We ran HISS on an O vacancy with added N near the interface of orthorhombic Hf0.5Zr0.5O2(100) on amorphous SiO2 (depth into orthorhombic Hf0.5Zr0.5O2 from interface 1: 0.7 Å) (remark: one site in one model; includes a wider rearrangement of the stack; the same calculation in HSE06 missed its lab check) and found that its trap level E_t(+3/+1) referenced to E_V of orthorhombic Hf0.5Zr0.5O2 is 3.00 eV and its trap level E_t(+1/-1) referenced to E_V of orthorhombic Hf0.5Zr0.5O2 is 3.54 eV.